Calculated properties

We ran GGA-PBE on triclinic AlInP₆O₁₈ (P1) (remark: doubtful) and found that its hole effective mass m_h* harmonically averaged over directions is 3.007 m_0.

We ran DFT-LDA on orthorhombic ScBiO₂Se (Cmcm) and found that its hole effective mass m_h* harmonically averaged over directions is 0.472 m_0.

When AlPO4 (I-4) is calculated with DFT-LDA, the hole effective mass m_h* harmonically averaged over directions is 3.718 m_0.

When a free-standing 2D crystal of monoclinic In₆Se₅S (Cm) (layer number N = 1) is calculated with vdW-DF-cx (remark: doubtful), the hole effective mass m_h* harmonically averaged over directions is 4.746 m_0.

When a free-standing 2D crystal of orthorhombic WMoSe₄ (Pmma) (layer number N = 1) is calculated with DFT-LDA, the hole effective mass m_h* harmonically averaged over directions is 0.584 m_0.

We ran DFT-LDA on Si3C2Ge (C2221) (remark: doubtful: the gap is so narrow that the bands may be inverted) and found that its hole effective mass m_h* harmonically averaged over directions is 0.370 m_0.

When orthorhombic Cd₂Ag₂AsPO₈ (Amm2) is calculated with RPBE, the hole effective mass m_h* harmonically averaged over directions is 1.986 m_0.

When orthorhombic MgCd₂ZnS₄ (Amm2) is calculated with GGA-PBEsol, the hole effective mass m_h* harmonically averaged over directions is 0.506 m_0.

We ran GGA-PBEsol on monoclinic Bi₄Se₄I₃Br (Pm) (remark: doubtful) and found that its hole effective mass m_h* harmonically averaged over directions is 0.783 m_0.

We ran LAK on monoclinic Al₆P₄SbAs (Cm) (remark: doubtful) and found that its hole effective mass m_h* harmonically averaged over directions is 0.476 m_0.

When BaSrNF (R3m) is calculated with PBE+D4 (remark: doubtful), the hole effective mass m_h* harmonically averaged over directions is 3.876 m_0.

We ran r²SCAN on a free-standing 2D crystal of monoclinic Ge₂Sb₄Se₃Te₅ (Cm) (layer number N = 1) and found that its hole effective mass m_h* harmonically averaged over directions is 0.351 m_0.

When orthorhombic TiSi₃O₈ (C222) is calculated with PW91 (remark: doubtful), the hole effective mass m_h* harmonically averaged over directions is 2.761 m_0.

When InGaAl2O6 (Cm) is calculated with GGA-PBE (remark: doubtful), the hole effective mass m_h* harmonically averaged over directions is 3.751 m_0.

When a sheet of SnPS3 (R-3) (1 layer) is calculated with rev-vdW-DF2, the hole effective mass m_h* harmonically averaged over directions is 0.474 m_0.

When Ga4AlAsPSb3 (P1) is calculated with GGA-PBE (remark: doubtful: the gap is so narrow that the bands may be inverted), the hole effective mass m_h* harmonically averaged over directions is 0.046 m_0.

We ran TPSS on cubic ZnCdGa₄O₈ (F4̄3m) (remark: doubtful) and found that its hole effective mass m_h* harmonically averaged over directions is 2.198 m_0.

When MgCdCl4 (C2/m) is calculated with GLLB-SC (remark: doubtful), the hole effective mass m_h* harmonically averaged over directions is 1.630 m_0.

When cubic Ti₄Pt₄SnPb₃ (P4̄3m) is calculated with GGA-PBEsol, the hole effective mass m_h* harmonically averaged over directions is 0.652 m_0, the isotropic shear modulus μ (Hill approximation) is 49.61 GPa, the modulus of elasticity (Hill average) is 133.2 GPa, the maximum phonon frequency at Γ (simulation cell) is 243.4 cm⁻¹, the excess enthalpy over a mechanical mixture of F4̄3m TiPtSn and F4̄3m TiPtPb is -0.666 meV per atom and the Poisson's ratio from the Hill-averaged bulk and shear moduli is 0.342.

When tetragonal HfZrSiGeO₈ (I4̄m2) is calculated with GGA-PBE, the hole effective mass m_h* harmonically averaged over directions is 2.905 m_0 and the excess enthalpy over a mechanical mixture of I4̄m2 HfZrSi₂O₈ and I4̄m2 HfZrGe₂O₈ is 5.787 meV per atom.

We ran DFT-LDA on HfZrBr7Cl (P1) (remark: doubtful) and found that its hole effective mass m_h* harmonically averaged over directions is 1.378 m_0.

We ran GGA-PBE on orthorhombic Hf₂SnSiO₈ (Pmm2) (remark: doubtful) and found that its hole effective mass m_h* harmonically averaged over directions is 2.442 m_0.

When a free-standing 2D crystal of MoSTe is calculated with DFT-LDA, the hole effective mass m_h* harmonically averaged over directions is 4.029 m_0.

When orthorhombic Al₅PAs₃Sb (Imm2) is calculated with GGA-PBEsol (remark: doubtful), the hole effective mass m_h* harmonically averaged over directions is 0.244 m_0.